Calculated properties

Within rev-vdW-DF2, H loss from SiH4* to form SiH3* and H* on the Si-terminated (112) facet of tetragonal-phase WSi2 already carrying 7.2 Si adatoms per nm² (1.24 nm² cell) is found to have a r(Si···H) of the scissile bond in the transition structure of 1.74 Å, an absolute value of the transition-state imaginary frequency, frozen slab of 182 cm^-1, a Q_ads^TS (Bader, net) of -0.28 e and a change in forward activation energy on including zero-point energy of -0.04 eV. Within LAK on r2SCAN geometries, a Zn atom (bonded to 4 O at 1.94 to 2.02 Å) in amorphous oxide of Ga and Zn in the atomic ratio 2:1 (defect-free, quenched sample 4) (remark: such values missed their lab check; a learned potential made the glass) is found to have a ⁶⁷Zn quadrupole coupling C_Q (eQV_zz/h) of 19.2 MHz. A H–Y defect pair (H_i–Y_Ge) in α-quartz germanium dioxide in P3121 (charge +1, spin 1/2, about C1 symmetry, nucleus: Y with 7 O at 2.01 to 3.03 Å, part of the defect, 3.03 Å from the atom with the most spin) was studied in HSE06 (remark: a lower, rearranged state exists), where its spin density integrated over the atom's Voronoi cell equals -0.002 electrons, its spin-up minus spin-down p occupation in the atom's PAW sphere equals -0.001 electrons and its Nd↑ − Nd↓ in the atom's PAW sphere equals -0.002 electrons. Within PBEsol on r2SCAN geometries, a recoiling Al atom in AlAs in F-43m (bonded to 4 As, 144-atom cell at 0 K, kicked along [1 1 0.17], 28° from pointing at a bonded neighbour, on a line that passes 0.5 Å from the Al atom 4.0 Å ahead, one trajectory after a recoil of 17.2 eV) (remark: not checked against measurements) is found to have a maximum potential energy along the trajectory relative to the perfect crystal of 11.40 eV. The (331) surface of TiN in Fm-3m (unreconstructed, vicinal to Ti-ended (111), lowest-energy edge termination in PBEsol at midway chemical potentials, whose least coordinated atom is Ti with 3 neighbours, with 0.67 more N atoms per period than the crystal and its terraces would have) was studied in RPBE on rescaled PBEsol geometries (remark: not checked against measurements), where its electron work function equals 3.69 eV. In the lab, TiN (Fm-3m) shows a work function of 3.74 eV. Within RPBE ΔSCF on r2SCAN+rVV10 geometries, a surface W atom (bonded to 10 W, and to Cl of the adsorbate; level with the adsorbate-free surface's top heavy atom; one of 3 alike) beside the adsorbed product of the step SiCl4 → SiCl3* + Cl* on clean W(110) surface (coverage 0.88 per nm²) (remark: its lab check passed, but had no case like this; the product may have lower forms) is found to have a W 4f7/2 core-level binding energy relative to EF (calibrated against one experimental peak) of 31.26 eV and a W 4f7/2 BE shift from the substrate signal of -0.14 eV. Within ωB97X-D3(BJ), the transition state of the gas-phase ligand exchange TaH2F3 + SiH4 → TaH3F2 + SiH3F (singlet path) is found to have a Si···F separation in the nascent bond of 1.79 Å and a MBO(Si···F) for the bond being formed of 0.62. Within DD-r2SCAN, Hf on Al's site next to interstitial O in α-Al2O3 in R-3c (in its lowest form at each charge) (remark: not checked against measurements) is found to have a P_min (q = +1, EF at VBM), lowest principal value of the elastic dipole tensor Pij (P > 0 for expansion) of 19.7 eV, a middle eigenvalue of the elastic dipole tensor, charge state +1, EF at the valence band maximum (positive for lattice expansion) of 29.9 eV and a maximum eigenvalue of the elastic dipole tensor Pij for q = +1 and EF = E_VBM (positive = expansive) of 48.6 eV. Within HSE06, interstitial H near the interface of Al2SiO5 on GaN(0001) (3.9 Å into the GaN from interface 1, the Ga face, (0001), of GaN against Al2SiO5, bonded to 1 N at charge +1, bonded to 3 Ga at charge -1) (remark: one site in one model; one charge is only metastable; the H stays a proton, with its electrons on the stack's own atoms; this method missed its lab check) is found to have an energy of the +1/0 transition level relative to the valence-band edge of GaN of 3.53 eV, a (+1/0) charge transition level below the CBM of GaN of -0.31 eV, an E(+1/0) − EV, with EV of amorphous Al2SiO5 of 4.31 eV and an E_CBM(a-Al2SiO5) − ε(+1/0) of 1.41 eV. An N atom (in C12H29N3Ta; bonded to 2 C and Ta, and to Hf of the surface) of the adsorbed product of the step O-H* + Ta(NtBu)(NEt2)3 → O-Ta(NtBu)(NEt2)2* + HNEt2 on hydroxylated monoclinic HfO2(001), with 7.6 bridging OH per nm² (coverage 0.95 per nm²) was studied in PBEsol ΔSCF on r2SCAN+rVV10 geometries (remark: its lab check passed, but had no case like this; the product may have lower forms), where its N 1s binding energy (referenced to the vacuum level of the adsorbate-free surface, calibrated to one measured line) equals 402.89 eV. the product complex of the gas-phase abstraction Rh(EtCp)(chd) + F → Rh(cyclo[CH2CHCHCHCHCH])(EtCp) + HF (doublet; chd: 1,3-cyclohexadiene) was studied in ωB97X-D3(BJ), where its r_C–H (bond cleaved in the reaction) equals 2.30 Å, its C–H Mayer BO (bond cleaved in the reaction) equals 0.04, its F–H distance (bond formed in the reaction) equals 0.95 Å and its Mayer bond order for the fluorine–hydrogen bond established in the course of the reaction equals 0.88. Within r2SCAN ΔSCF on HSE06 geometries, an O atom (bonded to 2 Si at 1.65 to 1.66 Å with an angle of 131°; 0.7 Å from the defect's centre; 3.3 Å into the amorphous Si2N2O from the interface) at an N vacancy (charge 0; spin moment 1 μB; 2.7 Å into the amorphous Si2N2O from the interface) in a stack of Si2N2O/Si(001) (remark: atoms' shifts narrowly missed their lab check; one small model of the interface; the mean of any spin-split line; atoms move off their sites) is found to have an O 1s chemical shift relative to the same atom in the absence of the defect of 0.12 eV. gaseous [MgF2]2 (name: magnesium difluoride dimer) was studied in CCSD(T)//ωB97X-D3(BJ), where its vertical ionization energy equals 13.61 eV. Ag_i in amorphous Al2O3 (charge +1, Fermi level at mid-gap, mean over cells' lowest sites) was studied in DD-PBE0 on r2SCAN geometries (remark: not checked against measurements; a learned potential made the glass; the glass settled further in some cells), where its solution energy relative to a free Ag atom equals -1.22 eV. Within RPBE//rev-vdW-DF2, AlBr2I adsorbed on Al-terminated D023-ZrAl3(110) (remark: the same calculation in rev-vdW-DF2 missed its lab check) is found to have an E_ads (negative if bound) of -1.51 eV and a formation energy referenced to solid Al and gas-phase HBr, HI and H2 of -4.35 eV. Within HSE06, Ca at the Bi position (Ca_Bi) in orthorhombic strontium bismuth tantalate in Cmc21 (remark: not checked against measurements) is found to have a maximum stable charge state of 1 e and a lower end of the stable charge-state range of -1 e.